First-principles data

regular O atom near the interface of amorphous Al2O3 on ZnO(11-20), 2.1 Å into the amorphous Al2O3 from interface 1, total charge +1, reaction: O-H → H on another O, sought towards the channel's middle / HSE (remark: one path at one site in one model; the bonds that change differ from those named; not checked against measurements) / forward barrier: 1.58 eV / reverse barrier: 1.70 eV / reaction energy (final less initial state): -0.13 eV
Si DB backed by three Si atoms near the Si(001)/Si2N2O interface, 1.0 Å into the Si from interface 2, total charge 0, reaction: Si-H → bare Si + H in a nearby bond / RPBE (remark: one path at one site in one model; the same calculation in HSE06 missed its lab check) / forward barrier: 2.18 eV / reverse barrier: 0.47 eV / reaction energy (final less initial state): 1.72 eV